alpha-quartz SiO2 (space group P3221), C on Si's site next to interstitial Cu, charge +2, spin 1/2, about C1 symmetry, nucleus: Cu with 3 O at 1.80 to 2.14 Å and 1 Si at 2.61 Å, part of the defect and with the most spin
functional: DD-PBE0 on HSE06 geometries
remark: transition-metal guests' couplings missed their lab check; much of the isotropic part may be the PAW potential's error; the orbital term is left out, and may be large
isotropic ⁶³Cu hyperfine coupling a: 404 MHz

HZO (HfZrO4) (space group Pc), Cu_{Hf} defect, polar orthorhombic phase, Hf and Zr in alternate (001) planes, charge +1, spin 2, about C1 symmetry, nucleus: Cu with 6 O at 1.94 to 2.22 Å, part of the defect and with the most spin
functional: PBEsol on HSE06 geometries
remark: transition-metal guests' couplings missed their lab check; this charge is never the stable one; a lower, rearranged state exists; not a gapped ground state in this method; much of the isotropic part may be the PAW potential's error; the orbital term is left out, and may be large
isotropic ⁶³Cu hyperfine coupling a: -106 MHz

alpha-Al2O3 (space group R-3c), interstitial Cu, charge 0, spin 1/2, about C1 symmetry, nucleus: Cu with 6 O at 2.01 to 2.35 Å and 2 Al at 2.12 to 2.28 Å, part of the defect, 2.12 Å from the atom with the most spin
functional: HSE06
remark: transition-metal guests' couplings missed their lab check; this charge is never the stable one
isotropic ⁶³Cu hyperfine coupling a: 2693 MHz
axial ⁶³Cu hyperfine coupling b (A∥ = a + 2b): 67.0 MHz

wurtzite ZnO (space group P63mc), Cu on Zn's site next to N on O's site, charge +2, spin 1, about Cs symmetry, nucleus: Cu with 2 O at 1.85 Å and 1 N at 1.87 Å, part of the defect, 1.87 Å from the atom with the most spin
functional: HSE06
remark: transition-metal guests' couplings missed their lab check; much of the isotropic part may be the PAW potential's error; the orbital term is left out, and may be large
isotropic ⁶³Cu hyperfine coupling a: -247 MHz